{"compound": "RbTiBO4", "space_group": "P31m", "system": "temperature: 300", "method": "Boltzmann equation in PET-MAD, on a structure that the potential relaxed and DFT didn't", "relative weight of the Wigner coherence term in κ_lat at 300 K (BTE with an ML interatomic potential) [%]": 21, "relative contribution of four-phonon processes to the scattering of heat-carrying modes at 300 K, from the Boltzmann transport equation with a machine-learned potential [%]": 10, "phonon MFP at 50% of cumulative κ_L at 300 K from the Boltzmann transport equation with an MLIP [nm]": 6.6}
{"compound": "rhombohedral Y2O3", "space_group": "R-3c", "system": "temperature: 300", "method": "Boltzmann equation in PET-MAD, on a structure that the potential relaxed and DFT didn't", "relative weight of the Wigner coherence term in κ_lat at 300 K (BTE with an ML interatomic potential) [%]": 2, "relative contribution of four-phonon processes to the scattering of heat-carrying modes at 300 K, from the Boltzmann transport equation with a machine-learned potential [%]": 4, "phonon MFP at 50% of cumulative κ_L at 300 K from the Boltzmann transport equation with an MLIP [nm]": 84.6}
{"compound": "AlWO4", "space_group": "Immm", "system": "temperature: 300", "method": "Boltzmann equation in PET-MAD, on a structure that the potential relaxed and DFT didn't", "relative weight of the Wigner coherence term in κ_lat at 300 K (BTE with an ML interatomic potential) [%]": 2, "relative contribution of four-phonon processes to the scattering of heat-carrying modes at 300 K, from the Boltzmann transport equation with a machine-learned potential [%]": 4, "phonon MFP at 50% of cumulative κ_L at 300 K from the Boltzmann transport equation with an MLIP [nm]": 42.6}
{"compound": "cubic Ba2ZnMoO6", "space_group": "Fm-3m", "system": "temperature: 300", "method": "Boltzmann equation in PET-MAD, on a structure that the potential relaxed and DFT didn't", "relative weight of the Wigner coherence term in κ_lat at 300 K (BTE with an ML interatomic potential) [%]": 8, "relative contribution of four-phonon processes to the scattering of heat-carrying modes at 300 K, from the Boltzmann transport equation with a machine-learned potential [%]": 11, "phonon MFP at 50% of cumulative κ_L at 300 K from the Boltzmann transport equation with an MLIP [nm]": 9.9}
{"compound": "rhombohedral Ca2CoTaO6", "space_group": "R-3", "system": "temperature: 300", "method": "Boltzmann equation in PET-MAD, on a structure that the potential relaxed and DFT didn't", "relative weight of the Wigner coherence term in κ_lat at 300 K (BTE with an ML interatomic potential) [%]": 16, "relative contribution of four-phonon processes to the scattering of heat-carrying modes at 300 K, from the Boltzmann transport equation with a machine-learned potential [%]": 19, "phonon MFP at 50% of cumulative κ_L at 300 K from the Boltzmann transport equation with an MLIP [nm]": 2.3}
{"compound": "orthorhombic Ba2ZnP2", "space_group": "Ibam", "system": "temperature: 300", "method": "Boltzmann equation in PET-MAD, on a structure that the potential relaxed and DFT didn't", "relative weight of the Wigner coherence term in κ_lat at 300 K (BTE with an ML interatomic potential) [%]": 6, "relative contribution of four-phonon processes to the scattering of heat-carrying modes at 300 K, from the Boltzmann transport equation with a machine-learned potential [%]": 6, "phonon MFP at 50% of cumulative κ_L at 300 K from the Boltzmann transport equation with an MLIP [nm]": 26.6}
{"compound": "orthorhombic AgInSnS4", "space_group": "Imma", "system": "temperature: 300", "method": "Boltzmann equation in PET-MAD, on a structure that the potential relaxed and DFT didn't", "relative weight of the Wigner coherence term in κ_lat at 300 K (BTE with an ML interatomic potential) [%]": 20, "relative contribution of four-phonon processes to the scattering of heat-carrying modes at 300 K, from the Boltzmann transport equation with a machine-learned potential [%]": 13, "phonon MFP at 50% of cumulative κ_L at 300 K from the Boltzmann transport equation with an MLIP [nm]": 8.1}
{"compound": "orthorhombic ZrSn2O6", "space_group": "Pnnm", "system": "temperature: 300, grain: 20", "method": "Boltzmann equation in PET-MAD, on a structure that the potential relaxed and DFT didn't", "relative weight of the Wigner coherence term in κ_lat at 300 K (BTE with an ML interatomic potential) [%]": 3, "relative contribution of four-phonon processes to the scattering of heat-carrying modes at 300 K, from the Boltzmann transport equation with a machine-learned potential [%]": 4, "phonon MFP at 50% of cumulative κ_L at 300 K from the Boltzmann transport equation with an MLIP [nm]": 64.2, "κ_l,avg (grain size 20 nm, 300 K, MLIP-BTE) [W m⁻¹ K⁻¹]": 8.54}